Calculated properties

According to r2SCAN, Ca2PtAu3Al4 [P-4m2] has an absorption of a small sphere in water (400 to 700 nm) of 25 μm²/μm³ and an absorption of a small sphere in water (700 to 1350 nm) of 3.7 μm²/μm³.
At the r2SCAN level, Ta$_2$VMn [P4/mmm, no. 123] shows an absorption of a small sphere in water (400 to 700 nm) of 10 μm²/μm³ and an absorption of a small sphere in water (700 to 1350 nm) of 5.0 μm²/μm³.
At the r²SCAN+rVV10 level, Sr4Bi2Sb [I-42d] shows an absorption of a small sphere in water (400 to 700 nm) of 8.3 μm²/μm³ and an absorption of a small sphere in water (700 to 1350 nm) of 9.0 μm²/μm³.
According to r2SCAN, Y3Mg3CuAg2 [P-62m] has an absorption of a small sphere in water (400 to 700 nm) of 26 μm²/μm³ and an absorption of a small sphere in water (700 to 1350 nm) of 5.3 μm²/μm³.